First-principles data

Task: estimate the ωB97X-D3(BJ) result for gaseous CH2FI (name: fluoroiodomethane).
Answer: θ(H–C–H) 112 degrees and H-C-I bond angle 107 degrees